DFT results

Within GGA-PBEsol, Cu2CaGeS4 (space group I-42m) is found to have a bulk modulus of 67 GPa.